Calculated properties

Calculations on Pd2AuTe6 (P-31m) with OFR2 yield a formation energy of -0.27 eV per atom.
Calculations on Rb3ClBr2 (P-3m1) with r²SCAN yield an elastic Debye temperature of 149.6 K.
With PBEsol+DMFT, we obtain for HfFe4Zr (F-43m) (ε = +2% along [001], all other strain components zero) a largest lasting moment of a d shell in the paramagnet of 0.804 μB, a largest instantaneous moment of a d shell of 1.972 μB and a mass enhancement of the quasiparticles of 1.978.
With GGA-PBEsol, we obtain for SrTlO6I (P312) an elastic constant C44 of 34.41 GPa, a Poisson's ratio (Hill average) of 0.318, a longitudinal speed of sound in a polycrystal of 4.521 km/s, a transverse speed of sound in a polycrystal of 2.335 km/s and an elastic Debye temperature of 313.7 K.